First-principles data

We ran DFT-PBEsol on tetragonal Fe₆CoPdNi₂ in P4mm (+3% uniaxial deformation along [100], cell otherwise fixed) and found that its density of states within about 0.2 eV of the Fermi level is 0.935 states/eV per atom, its spin polarisation near the Fermi level is -55.29 %, its largest spin moment on one atom is 2.832 μB and its uniaxial stress, positive in tension is 6.993 GPa.
We ran WC on Cu2AuSn in Fm-3m and found that its density of states within about 0.2 eV of the Fermi level is 0.264 states/eV per atom and its mean Fermi velocity is 10.80 10⁵ m/s.
We ran DFT-PBE on tetragonal CoNiZnSn in P4mm (-2.4% biaxial strain parallel to (001)) and found that its density of states within about 0.2 eV of the Fermi level is 0.557 states/eV per atom, its spin polarisation near the Fermi level is -4.48 %, its largest spin moment on one atom is 0.695 μB, its energy relative to the unstrained cell is 8.763 meV/atom and its mean in-plane stress, positive in tension is -3.700 GPa.
We ran revPBE on TaNb3P4 in Imm2 and found that its density of states within about 0.2 eV of the Fermi level is 0.228 states/eV per atom.
When a sheet of TaTeSe is calculated with DFT (r2SCAN), the density of states within about 0.2 eV of the Fermi level is 0.837 states/eV per atom.
We ran DFT (r2SCAN) on rhombohedral Hg₂NI in R3m (pressure: 2 GPa) and found that its density of states within about 0.2 eV of the Fermi level is 0.070 states/eV per atom.
We ran DFT (LDA) on GaInAsSb in R3m and found that its density of states within about 0.2 eV of the Fermi level is 0.097 states/eV per atom.
We ran DFT-PBEsol on TiNiSi2 in P4/mmm (-0.75% biaxial strain in the (110) plane) and found that its density of states within about 0.2 eV of the Fermi level is 0.469 states/eV per atom, its mean Fermi velocity is 4.108 10⁵ m/s, its energy relative to the unstrained cell is 1.532 meV/atom and its mean in-plane stress, positive in tension is -2.482 GPa.
When Ta2Nb3N5 in P-6m2 (-1.5% biaxial strain in the (0001) plane) is calculated with DFT-PBE (remark: doubtful), the density of states within about 0.2 eV of the Fermi level is 0.061 states/eV per atom.
When cubic Li₃Zn in Fm3̄m (keeping the Li₃Au lattice) is calculated with DFT-PBEsol, the density of states within about 0.2 eV of the Fermi level is 0.438 states/eV per atom, the mean Fermi velocity is 7.554 10⁵ m/s, the shear modulus (Hill average) is 10.60 GPa, the Young's modulus (Hill average) is 28.57 GPa, the elastic constant C11 is 34.60 GPa and the elastic constant C12 is 29.66 GPa.
We ran PW91 on Fe2Pt3Co3 in Cmmm (at 20 GPa) and found that its density of states within about 0.2 eV of the Fermi level is 0.821 states/eV per atom, its spin polarisation near the Fermi level is -25.75 % and its largest spin moment on one atom is 2.716 μB.
When monoclinic ZrW₂MoN₄ in P2/m is calculated with DFT (r2SCAN), the density of states within about 0.2 eV of the Fermi level is 0.400 states/eV per atom.
When trigonal ordered HfS₁.₅Te₀.₅ in P3m1 is calculated with PBE+rVV10L, the density of states within about 0.2 eV of the Fermi level is 0.415 states/eV per atom.
When trigonal NbTiCN in P3m1 is calculated with DFT (r2SCAN), the density of states within about 0.2 eV of the Fermi level is 0.409 states/eV per atom and the mean Fermi velocity is 3.422 10⁵ m/s.
We ran DFT (r2SCAN) on Fe2Co5 in I4/mmm (-0.5% biaxial strain in the (001) plane) and found that its density of states within about 0.2 eV of the Fermi level is 0.771 states/eV per atom, its spin polarisation near the Fermi level is -64.52 % and its largest spin moment on one atom is 2.854 μB.
We ran DFT (r2SCAN) on orthorhombic WVC₂ in Pmm2 (-0.75% biaxial strain parallel to (100)) and found that its density of states within about 0.2 eV of the Fermi level is 0.703 states/eV per atom, its mean Fermi velocity is 3.101 10⁵ m/s, its energy relative to the unstrained cell is 2.573 meV/atom and its mean in-plane stress, positive in tension is -5.482 GPa.
We ran DFT (r2SCAN) on nickeline (NiAs) in P6₃/mmc (starting from the P63/mmc structure) and found that its density of states within about 0.2 eV of the Fermi level is 0.490 states/eV per atom.
We ran rVV10 on tetragonal Mn₃Co₃Pt₂ in P4mm (remark: not the ground state) and found that its density of states within about 0.2 eV of the Fermi level is 1.165 states/eV per atom, its spin polarisation near the Fermi level is -28.26 % and its largest spin moment on one atom is 3.362 μB.
When orthorhombic Sn₄SiC₃ in Pmm2 (pressure: 2 GPa) is calculated with DFT (LDA), the density of states within about 0.2 eV of the Fermi level is 0.338 states/eV per atom.
We ran optB88-vdW on rhombohedral InBi₃Te₃ in R3m (+2% biaxial strain parallel to (0001)) (remark: doubtful: the average over energy may be far from the value at the Fermi level itself, and can even change the other way) and found that its density of states within about 0.2 eV of the Fermi level is 0.341 states/eV per atom.
We ran DFT-PBEsol on tetragonal FeCoPtNi₅ in P4/mmm (uniaxially strained by +2.4% along [110]) and found that its density of states within about 0.2 eV of the Fermi level is 1.207 states/eV per atom, its spin polarisation near the Fermi level is -70.50 % and its largest spin moment on one atom is 2.835 μB.
We ran BLYP on orthorhombic SrHf₇ in Pmm2 and found that its density of states within about 0.2 eV of the Fermi level is 0.948 states/eV per atom.
We ran DFT-PBEsol on TiTaNb2N4 in P4/mmm (at 4.5 GPa) and found that its density of states within about 0.2 eV of the Fermi level is 0.438 states/eV per atom.
When CaLaRu2O6 in Fm-3m (on the lattice of BaLaRu2O6) is calculated with DFT-PBE, the density of states within about 0.2 eV of the Fermi level is 0.490 states/eV per atom, the spin polarisation near the Fermi level is -51.08 % and the largest spin moment on one atom is 1.252 μB.